Within DFT-PBEsol, adsorbed atomic F on the (100) surface of Cu (Fm-3m) (unreconstructed, with the step along [011], on the vicinal (9 -1 1) surface with terraces 11.4 Å wide, one F per 7.6 Å of step, with F in the terrace's middle, bonded to 2 Cu of the terrace) is found to have a height above the unrelaxed terrace of 1.48 Å and a shortest F-Cu distance of 1.95 Å.
Atomic S_ads on the (111) face of cubic nickel (Fm-3m) (surface: vicinal (557) (no reconstruction), step: type A (close-packed, square microfacet), terrace width: 12.0 Å, coverage: 1 S per 7.3 Å of step, site: terrace-center fcc, coordination: 3 terrace Ni) was studied in DFT-PBEsol, where its height above the unrelaxed terrace equals 1.55 Å and its shortest S-Ni distance equals 2.11 Å.
Within DFT-PBEsol, the Cu solute atom at the (110) surface of cubic molybdenum (Im-3m) ((5 4 -1) vicinal without reconstruction, Cu adatoms on 11.5 Å wide terraces separated by steps running along [1-11], Cu–Cu spacing 8.1 Å parallel to the steps) is found to have a height above the unrelaxed terrace of 1.80 Å and a shortest Cu-Mo distance of 2.50 Å.
Within DFT-PBEsol, the Si solute atom at the (0001) surface of hexagonal ruthenium (P63/mmc) (unreconstructed vicinal (01-19) surface, close-packed A-type step (square microfacet), alternating A and B steps, average terrace width 10.5 Å, one Si per 8.1 Å of step length, Si adatom at an hcp hollow site on the terrace) is found to have a height above the unrelaxed terrace of 1.65 Å and a shortest Si-Ru distance of 2.35 Å.
The Ag solute atom at the (111) surface of cubic platinum (Fm-3m) (vicinal (332) face without reconstruction, 12.8 Å terraces separated by close-packed B ledges (triangular microfacets), one Ag solute per 8.3 Å of ledge, replacing an outermost-layer Pt atom at the centre of the terrace) was studied in DFT-PBEsol, where its height above the unrelaxed terrace equals 0.31 Å and its shortest Ag-Pt distance equals 2.75 Å.